Computed values

formula, symmetry, system, theory, result, expt.
InSc6N7, No. 148, -, PBEsol, lowest q = 0 optical phonon frequency ν_opt (minus sign if imaginary) 159.1 cm-1; ε∞ (isotropic average) 10.31; average lattice thermal conductivity at room temperature 13.53 W/(m K); κ_lat ⊥ c at room temperature 13.62 W/(m K); κL along the c axis at room temperature 13.33 W/(m K); directionally averaged lattice thermal conductivity at room temperature without isotope scattering 13.54 W/(m K), -
Hg2Cd4S4TeSe, No. 1, -, r2SCAN, lowest q = 0 optical phonon frequency ν_opt (minus sign if imaginary) 25.94 cm-1, -
AlMo4TiC2, No. 187, -, PBEsol, lowest q = 0 optical phonon frequency ν_opt (minus sign if imaginary) 38.58 cm-1, -
Al5Rh3Ir2, No. 123, -, MACE-MPA-0 (machine-learned potential), lowest q = 0 optical phonon frequency ν_opt (minus sign if imaginary) 62.89 cm-1, -
ScO2, No. 2, "uniaxial strain ∥ [001]: +3%, transverse dimensions constant", PBEsol, lowest q = 0 optical phonon frequency ν_opt (minus sign if imaginary) 61.64 cm-1, -
PbSiO3, No. 221, ε_biax = -4.5% in the (001) plane, PBEsol, lowest q = 0 optical phonon frequency ν_opt (minus sign if imaginary) -299.4 cm-1; ε∞ (isotropic average) 6.136; direction-averaged n(0) 2.477, "unstrained PbSiO3 (monoclinic): refractive index 1.961 (at 589 nm, anisotropic crystal)"
PtMo, No. 187, in the MoRu lattice, HSE06, lowest q = 0 optical phonon frequency ν_opt (minus sign if imaginary) 165.8 cm-1, -
AlCd2NaSe3S, No. 8, -, PBEsol, lowest q = 0 optical phonon frequency ν_opt (minus sign if imaginary) 46.45 cm-1; ε∞ (isotropic average) 5.851; direction-averaged n(0) 2.419, -
beta-Ti4Bi2O11, -, under uniaxial strain of -1% in the [010] direction, r2SCAN, lowest q = 0 optical phonon frequency ν_opt (minus sign if imaginary) -40.57 cm-1, -
La3N2, No. 166, in the Y3N2 lattice, rVV10, lowest q = 0 optical phonon frequency ν_opt (minus sign if imaginary) 90.73 cm-1, -
Cu4PdSr, No. 216, -, SevenNet-0 (machine-learned potential), lowest q = 0 optical phonon frequency ν_opt (minus sign if imaginary) 75.69 cm-1, -
hexagonal ZrO, No. 189, under uniaxial strain of -0.8% in the [1-100] direction, PET-MAD-S 1.6 (machine-learned potential), lowest q = 0 optical phonon frequency ν_opt (minus sign if imaginary) 195.7 cm-1, -
MgCd2SeTe2, Cm, -, PBEsol, lowest q = 0 optical phonon frequency ν_opt (minus sign if imaginary) 37.49 cm-1, -
wurtzite BP, -, ε_biax = +0.75% in the (11-20) plane, LDA, lowest q = 0 optical phonon frequency ν_opt (minus sign if imaginary) 214.4 cm-1, -
CuIrW2, No. 139, -, PBEsol, lowest q = 0 optical phonon frequency ν_opt (minus sign if imaginary) 99.50 cm-1, -
FeLiF6, No. 149, -, PBEsol, lowest q = 0 optical phonon frequency ν_opt (minus sign if imaginary) 113.8 cm-1, -